orthorhombic MgRuCuZn (Pmmm, No. 47)
functional: r2SCAN
electrons per atom (filled shells, Ru 4d): 8.1
band centre from the Fermi level (filled shells, Ru 4d): -1.80 eV
electrons per atom (filled shells, Cu 3d): 9.8
band centre from the Fermi level (filled shells, Cu 3d): -3.07 eV
electrons per atom (filled shells, Zn 3d): 10
band centre from the Fermi level (filled shells, Zn 3d): -7.14 eV

K2EuBr4 (Pbam)
functional: r2SCAN+rVV10
site moments (Eu): 6.89 μB

Cu2GeS3 (Imm2)
functional: r2SCAN
permittivity at 633 nm (ε1): 8.7
permittivity at 633 nm (ε2): 5.1

rhombohedral Sc8CTe3Se3 (R-3m, No. 166)
functional: HSE06
computed band gap: 0.0 eV

monoclinic Ca2Ag3Ga2 (C2/m, No. 12)
functional: r2SCAN
formation energy: -0.3 eV per atom

C16H12CoN2O4 (Cc)
functional: r2SCAN+rVV10
other spins edge below the valence band top: 0.57 eV
other spins edge above the conduction band bottom: 0.34 eV

trigonal KCaSbCl6 (P312, No. 149)
functional: r2SCAN+rVV10
electron density of states mass: 2.1 m_e
effective density of conduction states at 300 K: 7.8e+19 per cm³
distance to the next conduction band: 0.18 eV
hole mass: 5.9 m_e
hole density of states mass: 10 m_e
effective density of valence states at 300 K: 7.9e+20 per cm³

tetragonal TmAu2 (I4/mmm, No. 139)
functional: r2SCAN
unscreened plasma energy of free electrons: 5.18 eV
least unscreened plasma energy over polarisations: 5.13 eV
lowest plasmon: 11.28 eV
sunlight absorbed by an opaque piece: 47 %
daylight through a 10 nm film: 23 %
width of hyperbolic range: 0.00 eV

triclinic C19H17NS2 (P-1, No. 2)
functional: r2SCAN+rVV10
mean Bader charge (C): 0.01 e
mean Bader charge (H): 0.06 e
mean Bader charge (N): -1.30 e
mean Bader charge (S): 0.07 e

MgAu2Ga (P63/mmc)
functional: r2SCAN
field gradient Vzz (Mg): -0.31 ×10²¹ V/m²
field gradient's asymmetry (Mg): 0.00
quadrupole coupling size (Mg): 1.47 MHz
highest NQR line (Mg): 0.441 MHz
field gradient Vzz (Ga): 12.4 ×10²¹ V/m²
field gradient's asymmetry (Ga): 0.00

cubic PdGaSi (F-43m, No. 216)
functional: r2SCAN
formation energy: -0.3 eV per atom

triclinic Ag8AlSn2 (P-1, No. 2)
functional: r2SCAN
mean Bader charge (Ag): -0.16 e
mean Bader charge (Al): 0.86 e
mean Bader charge (Sn): 0.19 e